First-principles data

At the r²SCAN shifted to the HSE06 gap level, SrLaCuSbO6 [Pc] shows a photon energy at which the direct absorption coefficient reaches 1 μm⁻¹ of 3.83 eV, a theoretical absorption threshold measured from the band-gap energy of 0.13 eV, a photon energy at which the direct absorption coefficient reaches 10 μm⁻¹ of 4.24 eV, a direct absorption coefficient at 589 nm of 0.00 per μm and an ideal solar cell efficiency η (thickness L = 0.5 μm, direct absorption) of 0.2 %.
At the r²SCAN+U shifted to the HSE06 gap level, ZnNiHfO4 [Imma] shows a photon energy at which the direct absorption coefficient reaches 1 μm⁻¹ of 4.98 eV, a theoretical absorption threshold measured from the band-gap energy of 0.82 eV, a photon energy at which the direct absorption coefficient reaches 10 μm⁻¹ of 5.30 eV, a direct absorption coefficient at 589 nm of 0.00 per μm and an ideal solar cell efficiency η (thickness L = 0.5 μm, direct absorption) of 0.0 %.